{"compound": "TiN (100), bare", "system": "reaction [C6H13S]* + Mo(CO)6 → [C6H13S]Mo(CO)5* + CO at a full inhibitor layer of hexanethiol (bound by HexSH → C6H13S* + ½ H2; 5.6 per nm²), less one molecule per cell,, 1.78 nm² cell, gas at 10 Pa", "method": "transition-state theory on r2SCAN+rVV10", "remark": "not checked against measurements; a higher saddle may lie on the way; from a constrained structure, not a true saddle; other bonds change too; with estimated vibrations", "log10 of the net rate per site in s⁻¹, ignoring competing reactions (150 °C)": -29.3, "log10 of the net rate per site in s⁻¹, ignoring competing reactions (250 °C)": -24.1, "log10 of the net rate per site in s⁻¹, ignoring competing reactions (350 °C)": -20.5}
{"compound": "amorphous SiO2 with 4.1 F per nm²", "system": "reaction RuCp2 → Ru(C5H5)* + C5H5* (opening one of the surface's Si-O bonds; RuCp2 = bis(cyclopentadienyl)ruthenium), 1.45 nm² cell", "method": "ωB97M-V//r2SCAN+rVV10", "remark": "r2SCAN+rVV10 missed its lab check on barriers; one patch of a glass that a learned potential made; the slab has a lower form", "activation barrier (from the adsorbed state) [eV]": 3.43, "transition-state energy (relative to the separated reactants) [eV]": 2.75}
{"compound": "non-crystalline HfO2 with 6.7 surface OH groups per square nanometer", "system": "reaction O-H* + HfCpCl3 → O-Hf(C5H5)Cl2* + HCl (HfCpCl3 = trichloro(cyclopentadienyl)hafnium) at a full inhibitor layer of acetic acid (bound by AcOH + OH* → C2H3O2* + H2O; 6.7 per nm²), less one molecule per cell,, 1.19 nm² cell", "method": "ωB97M-V//r2SCAN+rVV10", "remark": "not checked against measurements; a surface atom is drawn up, over an unknown barrier; from a constrained structure, not a true saddle; one patch of a glass that a learned potential made", "transition-state energy (relative to the separated reactants) [eV]": 0.95, "activation barrier (from the adsorbed state) [eV]": 2.25, "shift of the transition-state energy by the inhibitor (inhibited less uninhibited surface, each at its best site) [eV]": 2.12}
{"compound": "β-Si3N4(0001) with 6.0 OH and 6.0 NH per nm²", "system": "reaction O-H* + Ru(C6H6)(chd) → O-Ru(chd)(C6H6·H)* (Ru(C6H6)(chd) = (benzene)(1,3-cyclohexadiene)ruthenium), 1.50 nm² cell, gas at 10 Pa", "method": "transition-state theory on ωB97M-V//r2SCAN+rVV10", "remark": "r2SCAN+rVV10 missed its lab check on sticking probabilities; a lower path may exist; the slab has a lower form; with estimated vibrations", "log10 of the rate constant of the reaction from the adsorbed state in s⁻¹ (250 °C)": -5.4}
{"compound": "bare tungsten(110)", "system": "tetrakis(dimethylamido)hafnium adsorbed on a full inhibitor layer of pentanenitrile (bound by BuCN → C5H8N* + ½ H2; 2.7 per nm²), less one molecule per cell,, 1.48 nm² cell, gas at 10 Pa", "method": "transition-state theory on optB88-vdW//r2SCAN+rVV10", "remark": "not checked against measurements; its electronic state is in doubt; with estimated vibrations", "log10 of the equilibrium fractional coverage by the intact molecule, ignoring reactions (250 °C)": -4.6}
{"compound": "bare ruthenium(10-10)", "system": "reaction HfCl4 → HfCl3* + Cl* at a full inhibitor layer of (dimethylamino)trimethylsilane (bound by SiMe3(NMe2) → SiC5H14N* + ½ H2; 2.2 per nm²), 0.92 nm² cell, gas at 10 Pa", "method": "transition-state theory on r2SCAN+rVV10", "remark": "not checked against measurements; from a constrained structure, not a true saddle; r2SCAN+rVV10's magnetism here may be an artefact; the rate leaves out the wait in a deeper state, so may be far too fast; the top may be a constrained point on the way into the layer; with estimated vibrations", "log10 of the prefactor of the reaction from the adsorbed state in s⁻¹ (250 °C)": 13.5, "log10 of the rate constant of the reaction from the adsorbed state in s⁻¹ (250 °C)": 8.9}
{"compound": "bare cubic TaN(100), distorted", "system": "reaction [C2H5O]* + HfCl4 → Cl* + [C2H5O]HfCl3 at a full inhibitor layer of ethanol (bound by EtOH → C2H5O* + ½ H2; 7.8 per nm²), less one molecule per cell,, 1.54 nm² cell, gas at 10 Pa", "method": "transition-state theory on optB88-vdW//r2SCAN+rVV10", "remark": "not checked against measurements; a higher saddle may lie on the way; an unconfirmed saddle; in the adsorbed product the ligand only bridges to the surface; its electronic state is in doubt; the ideal slab's distortion is peculiar to this cell; with estimated vibrations", "log10 of the reverse rate constant in s⁻¹ (250 °C)": 6.2}
{"compound": "bare copper(111)", "system": "reaction [C6H6N]* + HfCp2Me2 → Me* + [C6H6N]Hf(C5H5)2Me (HfCp2Me2 = bis(cyclopentadienyl)dimethylhafnium) at a full inhibitor layer of aniline (bound by aniline → C6H6N* + ½ H2; 5.4 per nm²), 1.48 nm² cell, gas at 10 Pa", "method": "transition-state theory on rev-vdW-DF2//r2SCAN+rVV10", "remark": "not checked against measurements; a higher saddle may lie on the way; a surface atom is drawn up, over an unknown barrier; an inhibitor lifts off the surface, over an unknown barrier; from a constrained structure, not a true saddle; includes a rearrangement of the surface; the top may be a constrained point on the way into the layer; with estimated vibrations", "Arrhenius activation energy of the reaction from the adsorbed state (250 °C) [eV]": 1.62, "log10 of the rate constant of the reaction from the adsorbed state in s⁻¹ (250 °C)": -3.6, "log10 of the reverse rate constant in s⁻¹ (250 °C)": 0.8, "log10 of the reaction probability per collision (250 °C)": -18.2}